DFT results

## rock-salt RbH in Fm-3m
r2SCAN+rVV10 results
formation energy: -0.28 eV atom⁻¹
experiment: formation enthalpy -52.3 kJ/mol (single crystal, 298 K)

## K2FeP2S6 in P21/c
DFT-r2SCAN results
formation energy: -0.81 eV atom⁻¹

## Y3NiHg2In3 in P-62m, no. 189
DFT-r2SCAN results
formation energy: -0.61 eV atom⁻¹

## CaAuGa6 in P4/mmm
DFT-r2SCAN results
formation energy: -0.35 eV atom⁻¹

## HfPd6Sb in P4/mmm, no. 123
DFT-r2SCAN results
formation energy: -0.61 eV atom⁻¹

## FrLiPo in P4/nmm
r2SCAN+rVV10 results
formation energy: -1.07 eV atom⁻¹

## BaIrPtGe2 in I-4m2
DFT-r2SCAN results
formation energy: -0.72 eV atom⁻¹

## Ca3Pd4P4 in Immm
DFT-r2SCAN results
formation energy: -1.03 eV atom⁻¹

## Na3PaPu3Te8 in R-3m
r2SCAN+rVV10 results
formation energy: -1.29 eV atom⁻¹

## SrYTe2 in R-3m, no. 166
r2SCAN+rVV10 results
formation energy: -1.77 eV atom⁻¹

## AgFeGe2O6 in C2/c, no. 15
r2SCAN+U results
formation energy: -1.59 eV atom⁻¹

## YSc12In3 in P4/mmm, no. 123
DFT-r2SCAN results
formation energy: -0.23 eV atom⁻¹